Calculated properties

[a search for hops corrected in HSE06 (with a learned potential, which alone relaxed some or all structures)] cubic Sr2CoNbO6 in Fm-3m: HSE06 diffusion barrier for interstitial copper along the most favourable path = 1.31 eV
[a search for hops corrected in HSE06 (with a learned potential, which alone relaxed some or all structures)] triclinic Li8MgAl10O20 in P-1, ion: Cu, by: interstitial, directions: 1 (remark: here with no correction for the supercell's size): HSE06 diffusion barrier for interstitial copper along the most favourable path = 2.84 eV
[a search for hops corrected in HSE06 (with a learned potential, which alone relaxed some or all structures)] BaTi4O9 in Pmmn: HSE06 diffusion barrier for interstitial copper along the most favourable path = 0.49 eV
[HSE06 (on a learned potential's structures, which DFT didn't relax again where its forces were small, with any size correction from that potential's own relaxations, and in HSE06's lattice)] orthorhombic Ni3(PO4)2 in Cmce, ion: Cu, by: interstitial, directions: 1 (remark: here with no correction for the supercell's size): HSE06 diffusion barrier for interstitial copper along the most favourable path = 1.61 eV